Computed values

Crystal  Case  Method  Remark  Result
a-SiC:H with 42 at.% H (modeled as Si40C44H60)  reaction Si-H + CH3OH → Si-OCH3 + H2 of one molecule with one Si-H bond, lowest found in a search over such bonds  r2SCAN on r2SCAN+rVV10 geometries  barely checked against measurements; the glass is a bond-switching model; probably about 0.2 eV too low, to judge by coupled cluster on molecules  reaction barrier measured from the free molecule and the empty glass 1.48 eV
amorphous SiOCN with 11% H (modelled as Si40O40N18C10H14)  reaction Si-N + HBr → Si-Br + H-N of one molecule with one Si-N bond, at one 1.73 Å bond picked as typical, with the attacked Si bonded to 3 O and 1 N, and the leaving N to 3 Si at angles of 115° and 122° to the bond  PBE0-D3(BJ) on r2SCAN+rVV10 geometries  barely checked against measurements; the glass is a bond-switching model; probably about 0.2 eV too low, to judge by coupled cluster on molecules; the highest of 2 saddles  reaction barrier measured from the free molecule and the empty glass 1.75 eV; reaction barrier measured from the molecule's most stable state beside the bond 2.25 eV